{"compound": "tetragonal C₅Nb₄Ta", "space_group": "I4/m, No. 87", "method": "HSE", "density of states within about 0.2 eV of the Fermi level [states/eV per atom]": 0.298}
{"compound": "Nb3Ge2", "space_group": "P4/mbm", "method": "LDA", "density of states within about 0.2 eV of the Fermi level [states/eV per atom]": 0.632}
{"compound": "cubic CCo₃Ga", "space_group": "Pm-3m, No. 221", "method": "BLYP", "remark": "doubtful: the average over energy may be far from the value at the Fermi level itself, and can even change the other way", "density of states within about 0.2 eV of the Fermi level [states/eV per atom]": 0.662}
{"compound": "Ge7C", "space_group": "P-43m", "system": "-1.6% biaxial strain in the (111) plane", "method": "r²SCAN", "density of states within about 0.2 eV of the Fermi level [states/eV per atom]": 0.064, "energy relative to the unstrained cell [meV/atom]": 6.965, "mean in-plane stress, positive in tension [GPa]": -3.537}
{"compound": "tetragonal lithium superoxide", "space_group": "P4₂/mnm, No. 136", "method": "HSEsol", "density of states within about 0.2 eV of the Fermi level [states/eV per atom]": 0.506, "energy relative to the Pnnm structure [meV/atom]": 250.5}
{"compound": "tetragonal Fe₂Si₂Zr", "space_group": "I4/mmm, No. 139", "method": "LDA (VWN)", "density of states within about 0.2 eV of the Fermi level [states/eV per atom]": 0.801}
{"compound": "AuCu", "space_group": "Pm-3m", "system": "+1.2% biaxial strain in the (001) plane", "method": "LDA (VWN)", "density of states within about 0.2 eV of the Fermi level [states/eV per atom]": 0.307, "mean Fermi velocity [10⁵ m/s]": 10.67}
{"compound": "tetragonal Se₅TeTl₄", "space_group": "I4/m, No. 87", "method": "SCAN", "density of states within about 0.2 eV of the Fermi level [states/eV per atom]": 0.485}
{"compound": "tetragonal Hf₃Te₂", "space_group": "I4/mmm, No. 139", "method": "optB88-vdW", "density of states within about 0.2 eV of the Fermi level [states/eV per atom]": 0.463}
{"compound": "PuPt3", "space_group": "Pm-3m", "method": "AM05", "remark": "doubtful", "density of states within about 0.2 eV of the Fermi level [states/eV per atom]": 3.095, "spin polarisation near the Fermi level [%]": 94.73, "largest spin moment on one atom [μB]": 4.517}
{"compound": "monoclinic Ag₆AlSn₃", "space_group": "Cm, No. 8", "system": "same cell size and shape as Ag₆AlGa₃", "method": "GGA-PBEsol", "remark": "doubtful", "density of states within about 0.2 eV of the Fermi level [states/eV per atom]": 0.304}
{"compound": "trigonal C₄Cr₂SiZr", "space_group": "P3m1, No. 156", "method": "r²SCAN", "density of states within about 0.2 eV of the Fermi level [states/eV per atom]": 0.477}
{"compound": "tetragonal Cd₂S₂SnTe", "space_group": "I4/mmm, No. 139", "system": "same cell size and shape as Pb₂SnS₂Te", "method": "rMS-RPBEl", "density of states within about 0.2 eV of the Fermi level [states/eV per atom]": 0.142}
{"compound": "AgIn6Bi", "space_group": "P4/mmm", "method": "r2SCAN+SOC", "density of states within about 0.2 eV of the Fermi level [states/eV per atom]": 0.419}
{"compound": "hexagonal C₂CdGeZr₄", "space_group": "P-6m2, No. 187", "method": "WC", "density of states within about 0.2 eV of the Fermi level [states/eV per atom]": 0.521}
{"compound": "ScTa5", "space_group": "C2/m", "method": "GGA-PBEsol", "density of states within about 0.2 eV of the Fermi level [states/eV per atom]": 1.359, "shear modulus (Hill average) [GPa]": 55.98, "Young's modulus (Hill average) [GPa]": 150.2, "Poisson's ratio (Hill average)": 0.342, "longitudinal speed of sound in a polycrystal [km/s]": 4.034, "transverse speed of sound in a polycrystal [km/s]": 1.977}
{"compound": "orthorhombic Co₂IrPtSi₄", "space_group": "Pmmm, No. 47", "system": "same cell size and shape as IrCo₂NiSi₄", "method": "MVS", "density of states within about 0.2 eV of the Fermi level [states/eV per atom]": 0.341, "spin polarisation near the Fermi level [%]": 4.15, "largest spin moment on one atom [μB]": 0.756}
{"compound": "monoclinic AlGaZn₂", "space_group": "C2/m, No. 12", "system": "under biaxial strain of +2.4% in the (001) plane", "method": "r2SCAN-L", "remark": "doubtful: the k-mesh, or the interpolation on it, may be too coarse", "density of states within about 0.2 eV of the Fermi level [states/eV per atom]": 0.310, "mean Fermi velocity [10⁵ m/s]": 13.25}
{"compound": "hexagonal CSbV₂", "space_group": "P6₃/mmc, No. 194", "method": "GGA-PBEsol", "density of states within about 0.2 eV of the Fermi level [states/eV per atom]": 1.022, "shear modulus (Hill average) [GPa]": 59.14, "Young's modulus (Hill average) [GPa]": 158.4, "elastic constant C11 [GPa]": 249.8, "elastic constant C12 [GPa]": 135.7, "elastic constant C13 [GPa]": 112.5}
{"compound": "rhombohedral F₆RbRe", "space_group": "R-3m, No. 166", "method": "optB86b-vdW", "remark": "doubtful: the average over energy may be far from the value at the Fermi level itself, and can even change the other way", "density of states within about 0.2 eV of the Fermi level [states/eV per atom]": 0.982}
{"compound": "orthorhombic GeSiTi", "space_group": "Amm2, No. 38", "method": "HSE", "density of states within about 0.2 eV of the Fermi level [states/eV per atom]": 0.176}
{"compound": "TaRuCoGa", "space_group": "F-43m", "system": "+1% biaxial strain in the (111) plane", "method": "HSE", "density of states within about 0.2 eV of the Fermi level [states/eV per atom]": 0.243, "spin polarisation near the Fermi level [%]": 99.68, "largest spin moment on one atom [μB]": 1.508}
{"compound": "Ba2ScAuS6", "space_group": "Fm-3m", "method": "LDA", "density of states within about 0.2 eV of the Fermi level [states/eV per atom]": 0.606}
{"compound": "hexagonal Co₂Ga₃Zr₃", "space_group": "P-62m, No. 189", "method": "optPBE-vdW", "density of states within about 0.2 eV of the Fermi level [states/eV per atom]": 0.579}
{"compound": "orthorhombic CrMnW", "space_group": "Imma, No. 74", "method": "r²SCAN", "density of states within about 0.2 eV of the Fermi level [states/eV per atom]": 1.307}
{"compound": "tetragonal MoN₄Zr₄", "space_group": "I4/m, No. 87", "method": "r²SCAN", "density of states within about 0.2 eV of the Fermi level [states/eV per atom]": 0.204}
{"compound": "trigonal BaPd₂Sb₂Zr", "space_group": "P-3m1, No. 164", "system": "under biaxial strain of +3% in the (0001) plane", "method": "HSE", "density of states within about 0.2 eV of the Fermi level [states/eV per atom]": 0.280}
{"compound": "tetragonal Ba₂IrO₄", "space_group": "I4/mmm, No. 139", "system": "same cell size and shape as Sr₂IrO₄", "method": "r2SCAN+SOC", "density of states within about 0.2 eV of the Fermi level [states/eV per atom]": 0.404}
{"compound": "Au2InBi", "space_group": "P4/mmm", "system": "-2.25% uniaxial strain along [100]", "method": "vdW-DF-C09", "density of states within about 0.2 eV of the Fermi level [states/eV per atom]": 0.437}
{"compound": "orthorhombic CaIrPb₂", "space_group": "Cmcm, No. 63", "system": "under biaxial strain of -1% in the (001) plane", "method": "HSEsol", "density of states within about 0.2 eV of the Fermi level [states/eV per atom]": 0.372, "energy relative to the unstrained cell [meV/atom]": 1.113, "mean in-plane stress, positive in tension [GPa]": -0.864}
{"compound": "orthorhombic BiCu₃In₂", "space_group": "Amm2, No. 38", "system": "at a pressure of 2.5 GPa", "method": "GGA-PBEsol", "density of states within about 0.2 eV of the Fermi level [states/eV per atom]": 0.330}
{"compound": "tetragonal Au₂BiP", "space_group": "I-42d, No. 122", "system": "same cell size and shape as In₂PBi", "method": "r²SCAN", "density of states within about 0.2 eV of the Fermi level [states/eV per atom]": 0.810}